At the r2SCAN+rVV10 level, a free-standing (110) film of 6 cation layers cut from tetragonal (P42/nmc) HfO2 (indexed on a 3.6 × 3.6 × 5.2 Å cell, in-plane lattice relaxed, with areas as cut, bare, held to its symmetry) (remark: the same calculation in HSE06 missed its lab check; keeps its phase only while its symmetry is held; the k-mesh can miss a band edge) shows an ionisation energy (from the bulk band edge, mean of both faces) of 8.40 eV.
At the r2SCAN+rVV10 level, an unsupported (011) nanosheet comprising 3 cationic layers of antipolar Pbca-ZrO₂ (Miller indices referred to a 10.1 × 5.3 × 5.1 Å cell, clean surface) (remark: not checked against measurements; the film left that phase as it relaxed, and what it became depends on the search; the k-mesh can miss a band edge) shows an ionisation energy (mean of both faces) of 7.17 eV, an electron affinity (mean of both faces) of 2.85 eV and a calculated band gap (counting any surface states) of 4.31 eV.